NMe3 adsorbed on Si(100)-(2×1), with one H on each dimer atom, molecularly adsorbed at 0.85 per nm²
functional: HSE06-D3//r²SCAN+rVV10
remark: not checked against measurements
adsorption energy, defined as E(adsorbate/surface) − E(surface) − E(free adsorbate): -0.32 eV

CH3CH2CH2CH3 adsorbed on Mo/Si-terminated tetragonal MoSi2(110)
functional: RPBE//rev-vdW-DF2
remark: the same calculation in rev-vdW-DF2 missed its lab check
energy of adsorption (negative = exothermic): 0.35 eV
formation energy w.r.t. CH<sub>4</sub>(g) + H<sub>2</sub>(g): 2.74 eV

CO<sub>2</sub> on O-precovered Ir(111) (9.7 O/nm²), in-plane cell area 1.03 nm²
functional: rev-vdW-DF2
remark: this method missed its lab check on clean surfaces; the search may have missed a lower arrangement of the layer
energy of adsorption (negative = exothermic): -0.21 eV
change in adsorption energy relative to the clean surface (positive = weaker binding): -0.04 eV

atomic O adsorbed on bare wurtzite ZnO(10-10), coverage of 0.75 nm⁻²
functional: HSE06-D3//r²SCAN+rVV10
remark: not checked against measurements; a bond of the surface opens
adsorption energy, defined as E(adsorbate/surface) − E(surface) − E(free adsorbate): -1.64 eV
adsorption energy E<sub>ads</sub>, with ½ E(O<sub>2</sub>) as the adsorbate reference: 1.07 eV

SiMe4 adsorbed on hydroxylated α-Al2O3(0001), with 15.3 bridging OH per nm², molecularly adsorbed at 0.73 per nm²
functional: ωB97M-V//r²SCAN+rVV10
remark: not checked against measurements
adsorption energy, defined as E(adsorbate/surface) − E(surface) − E(free adsorbate): -0.47 eV

SiCl<sub>4</sub> on OH/H-terminated GaAs(110), one OH per top Ga and one H per top As, molecularly adsorbed at 0.74 per nm²
functional: HSE06-D3//r²SCAN+rVV10
remark: not checked against measurements; the surface is metastable, as it has a lower form; at best metastable, as a reacted form is lower in r2SCAN+rVV10
adsorption energy, defined as E(adsorbate/surface) − E(surface) − E(free adsorbate): -0.71 eV

TiI4/γ-TiAl(110) (Al-terminated)
functional: rev-vdW-DF2
remark: this method missed its lab check; an adsorbed state has a lower form, perhaps behind a barrier
energy of adsorption (negative = exothermic): -0.99 eV
formation energy, ΔE<sub>form</sub>, using solid Ti, HI gas and H<sub>2</sub> gas as references: -5.48 eV

pyrrole adsorbed on TiN(111), with a full layer of O in the places of the next N, and H on one O in three, molecularly adsorbed at 1.08 per nm²
functional: r²SCAN+rVV10
remark: not checked against measurements; an idealized termination
adsorption energy, defined as E(adsorbate/surface) − E(surface) − E(free adsorbate): -0.67 eV

O<sub>3</sub>/(2×2)-O/Ru(0001) with a quarter monolayer of hcp-site O, molecularly adsorbed at 0.99 per nm²
functional: r²SCAN+rVV10
remark: not checked against measurements; a lower site may have been missed; at best metastable, as a reacted form is lower in r2SCAN+rVV10
adsorption energy, defined as E(adsorbate/surface) − E(surface) − E(free adsorbate): -3.67 eV

C<sub>2</sub>H<sub>2</sub> on clean CoSi<sub>2</sub>(111) with a Si-Co-Si trilayer termination, molecularly adsorbed at 0.91 per nm²
functional: RPBE
remark: not checked against measurements
adsorption energy, defined as E(adsorbate/surface) − E(surface) − E(free adsorbate): -2.00 eV

SiMe4 adsorbed on bare Cu(111), coverage 1.14 per nm², intact
functional: vdW-DF2
remark: the same calculation in r2SCAN+rVV10 missed its lab check
adsorption energy, defined as E(adsorbate/surface) − E(surface) − E(free adsorbate): -0.35 eV

CpH(ads) on Ni(111)
functional: r²SCAN+rVV10//rev-vdW-DF2
remark: the same calculation in rev-vdW-DF2 missed its lab check
energy of adsorption (negative = exothermic): -1.86 eV
formation energy w.r.t. CH<sub>4</sub>(g) + H<sub>2</sub>(g): 4.91 eV

CH<sub>3</sub>C(CH<sub>2</sub>)NH<sub>2</sub>(ads) on Co(0001)
functional: optB88-vdW//rev-vdW-DF2
remark: the same calculation in rev-vdW-DF2 missed its lab check
energy of adsorption (negative = exothermic): -1.43 eV
formation energy (gas-phase references: CH<sub>4</sub>, NH<sub>3</sub>, H<sub>2</sub>): 1.79 eV

GaEt3 adsorbed on hydroxylated monoclinic HfO2(-111), with 2.3 terminal OH, 2.3 bridging OH and 2.3 H2O per nm², coverage 0.76 per nm², intact
functional: ωB97M-V//r²SCAN+rVV10
remark: not checked against measurements; a bond of the surface opens
adsorption energy, defined as E(adsorbate/surface) − E(surface) − E(free adsorbate): -1.28 eV

TiCl4 adsorbed on bare tetragonal SrTiO3(001), TiO2-ended, coverage 0.83 per nm², intact
functional: r²SCAN+rVV10
remark: not checked against measurements; partly dissociated, with a bond stretched by over 18%; the real surface's reconstruction is left out; at best metastable, as a reacted form is lower in r2SCAN+rVV10; a bond of the surface opens
adsorption energy, defined as E(adsorbate/surface) − E(surface) − E(free adsorbate): -3.19 eV

CF on α-cristobalite SiO<sub>2</sub>(101) with 4.9 single silanols per nm², molecularly adsorbed at 0.61 per nm²
functional: r²SCAN+rVV10
remark: this method missed its lab check; at best metastable, as a reacted form is lower in r2SCAN+rVV10
adsorption energy, defined as E(adsorbate/surface) − E(surface) − E(free adsorbate): -0.42 eV